r2SCAN ΔSCF gives As on Te's site next to Cl on Te's site in zinc-blende CdTe [F-43m] (charge 0, atom: Cl with 3 Cd at 2.76 to 2.80 Å, part of the defect) (remark: such values missed their lab check, which had only other elements) a ΔE_B(Cl 2p) relative to Cl_Te (q = +1) of -0.25 eV, a Cl 2p initial-state CLS vs. Cl_Te (q = +1) of -0.34 eV and a final-state relaxation contribution to the Cl 2p BE shift (reference: Cl on the Te sublattice at charge +1) of 0.09 eV.